Computed values

1. amorphous InGaZnO₄ bearing 6.9 OH groups per square nanometer, surface O atom (bonded to Ga, and to Zr of the adsorbate; 0.6 Å below the adsorbate-free surface's top heavy atom) beside the adsorbed product of the step O-H* + O-Zr(NMe2)3* → (O)2Zr(NMe2)2* + HNMe2 (earlier: Zr(NMe2)4 binds at O-H and loses NMe2 as HNMe2), θ = 0.86 nm⁻²: HSE06 ΔSCF on r²SCAN+rVV10 geometries (remark: its lab check passed, but had no case like this; one small patch, and a learned potential made the glass; the surface is metastable, as it has a lower form; the product may have lower forms) O 1s binding energy (referenced to the vacuum level of the adsorbate-free surface, calibrated to one measured line) 534.33 eV, O 1s chemical shift referenced to the substrate's own O 1s line -0.20 eV